First-principles data

## Sn2TeS (space group Pmn2_1)
r²SCAN results
optical dielectric constant entering the Fröhlich polaron model: 14.27
static dielectric constant used in the polaron calculation: 25.8
average energy of the polar LO modes: 23 meV

## NaBa8Sb7O24 (space group I-4m2)
perturbation theory for the dielectric response (r2SCAN) results
optical dielectric constant entering the Fröhlich polaron model: 6.02